First-principles data

Formula & Symmetry & Case & Theory & Remark & Result \\
\hline
adsorbate-free Cu(111) & - & Cl atom (bonded to As; one of 2 alike) of intact adsorbed AsCl3, adsorbed at an areal density of 1.14/nm² & r2SCAN on r2SCAN+rVV10 geometries & at best metastable, as a reacted form is lower & Bader charge of Cl (ground state) -0.43 e; Bader charge of Cl (with the core hole, counting its charge) 0.04 e; adsorbate's gain of Bader electrons with the core hole (which overstates the charge transfer) 0.79 \\
adsorbate-free Ru(0001) & - & Cl atom (bonded to Mo, and to Ru of the surface; one of 2 alike) of intact adsorbed MoCl5, adsorbed at an areal density of 0.99/nm² & r2SCAN on r2SCAN+rVV10 geometries & - & Bader charge of Cl (ground state) -0.48 e; Bader charge of Cl (with the core hole, counting its charge) -0.01 e; adsorbate's gain of Bader electrons with the core hole (which overstates the charge transfer) 0.70 \\
cubic tantalum(IV) carbide & No. 225 & Cl bound to the Ta vacancy, Cl adjacent to 5 Ta and 9 C, with off-site displacement of host C & r²SCAN & - & Bader charge of Cl -0.79 e; Bader volume of Cl 15.7 Å³ \\
chlorinated rutile TiO2(110), with 2.6 terminal Cl and 2.6 bridging Cl per nm² & - & surface Cl atom (bonded to Ti; level with the surface's top heavy atom; one of 3 alike) & r2SCAN on r2SCAN+rVV10 geometries & - & Bader charge of Cl (ground state) -0.49 e; Bader charge of Cl (with the core hole, counting its charge) 0.11 e; range of the initial-state Cl 2p3/2 shifts over the like atoms (highest less lowest) 0.17 eV \\
adsorbate-free Co(0001) & - & Cl atom (in Cl3Mo; bonded to Mo) of the adsorbed product of the step MoCl4* → MoCl3* + Cl* (earlier: MoCl5 dissociates at its bond to Cl), adsorbed at an areal density of 1.19/nm² & r2SCAN on r2SCAN+rVV10 geometries & the product may have lower forms & Bader charge of Cl (ground state) -0.53 e; Bader charge of Cl (with the core hole, counting its charge) -0.02 e; adsorbate's gain of Bader electrons with the core hole (which overstates the charge transfer) 0.78 \\
bare C54-TiSi2(001) & - & Cl atom (bonded to Al, and to Ti of the surface) of intact adsorbed AlMe2Cl, coverage 0.64 per nm² & r2SCAN on r2SCAN+rVV10 geometries & the thin slab distorts; the surface is metastable, as it has a lower form; at best metastable, as a reacted form is lower & Bader charge of Cl (ground state) -0.80 e; Bader charge of Cl (with the core hole, counting its charge) -0.10 e; adsorbate's gain of Bader electrons with the core hole (which overstates the charge transfer) 0.37 \\
bare, unpassivated (100) TiN & - & Cl atom (bonded to Ti of the surface) of reacted ClF3 (split into Cl (on Ti) and 3 × F (on Ti)), adsorbed at an areal density of 0.86/nm² & r2SCAN on r2SCAN+rVV10 geometries & other products may be lower & Bader charge of Cl (ground state) -0.63 e; Bader charge of Cl (with the core hole, counting its charge) 0.01 e; adsorbate's gain of Bader electrons with the core hole (which overstates the charge transfer) 0.43 \\
hydroxylated monoclinic HfO2(-111), with 2.3 terminal OH and 2.3 bridging OH per nm² & - & Cl atom (bonded to Si, and to Hf of the surface; Cl-Si 2.32 Å, Cl-surface Hf 2.68 Å) of intact adsorbed Si(nPr)Cl3, coverage 0.76 per nm² & r2SCAN on r2SCAN+rVV10 geometries & at best metastable, as a reacted form is lower & Bader charge of Cl (ground state) -0.73 e; Bader charge of Cl (with the core hole, counting its charge) -0.01 e; adsorbate's gain of Bader electrons with the core hole (which overstates the charge transfer) 0.16 \\
amorphous Al2O3 with 7.2 F per nm² & - & Cl atom (in BCl2; bonded to B; Cl-B 1.84 Å) of reacted BCl3 (split into BCl2 (on O) and Cl (on Al)), coverage 0.90 per nm² & r2SCAN on r2SCAN+rVV10 geometries & one small patch, and a learned potential made the glass; the surface is metastable, as it has a lower form; other products may be lower & Bader charge of Cl (ground state) -0.72 e; Bader charge of Cl (with the core hole, counting its charge) 0.02 e; adsorbate's gain of Bader electrons with the core hole (which overstates the charge transfer) 0.14 \\
Mo(110) slab with a p(2×1) array of O adatoms in threefold-coordinated hollows (½ monolayer) & - & Cl atom (in Cl3Ti; bonded to Ti, and to Mo of the surface) of the adsorbed product of the step TiCl4 → TiCl3* + Cl*, adsorbed at an areal density of 0.89/nm² & r2SCAN on r2SCAN+rVV10 geometries & the product may have lower forms & Bader charge of Cl (ground state) -0.59 e; Bader charge of Cl (with the core hole, counting its charge) -0.04 e; adsorbate's gain of Bader electrons with the core hole (which overstates the charge transfer) 0.61 \\
amorphous InGaZnO$_{4}$ bearing 6.9 OH groups per square nanometer & - & Cl atom (in Cl4HOSi2; bonded to Si; one of 4 alike) of the adsorbed product of the step O-Si(SiCl3)Cl2* + H2O → O-Si(SiCl3)Cl(OH)* + HCl (earlier: Si2Cl6 binds at O-H and loses Cl as HCl; SiCl3 = trichlorosilyl), adsorbed at an areal density of 0.86/nm² & r2SCAN on r2SCAN+rVV10 geometries & one small patch, and a learned potential made the glass; the surface is metastable, as it has a lower form; the product may have lower forms & Bader charge of Cl (ground state) -0.73 e; Bader charge of Cl (with the core hole, counting its charge) 0.03 e; adsorbate's gain of Bader electrons with the core hole (which overstates the charge transfer) 0.09; range of the initial-state Cl 2p3/2 shifts over the like atoms (highest less lowest) 0.28 eV \\
amorphous SiO$_{2}$ bearing 4.1 OH groups per square nanometer & - & Cl atom (bonded to In; accepting an H bond from O) of intact adsorbed InCl3, adsorbed at an areal density of 0.69/nm² & r2SCAN on r2SCAN+rVV10 geometries & one small patch, and a learned potential made the glass; the surface is metastable, as it has a lower form & Bader charge of Cl (ground state) -0.62 e; Bader charge of Cl (with the core hole, counting its charge) 0.09 e; adsorbate's gain of Bader electrons with the core hole (which overstates the charge transfer) 0.10 \\